Computed values

formula & case & functional & remark & mixing enthalpy ΔH$_{mix}$ with respect to MoTe$_{2}$ and WTe$_{2}$ in the same 2D structure [meV atom⁻¹] \\
\hline
MoW$_{2}$Te$_{6}$ & nanosheet & GGA-PBEsol & doubtful: the cell and its end members may not have kept one structure & -0.967 \\
Mo3WTe8 & sheet & DFT-LDA & doubtful: the cell and its end members may not have kept one structure & -0.829 \\